## aqueous Si-Ge scission with OH⁻ as the etching species (SiHF₂-GeH₃ cluster for SiGe), 3 extra explicit H2O, [etchant] = 1 M, associative pathway
r²SCAN-D4/SMD//B3LYP-D4 results
remark: this method missed its lab check; the change with temperature is unreliable; rough, as its top isn't a saddle; ωB97M-V's barriers for Ge and SiGe are far above those from measured etch rates
log10 k (Eyring, per bond, k in s⁻¹, 80 °C, 1 M etchant): 6.0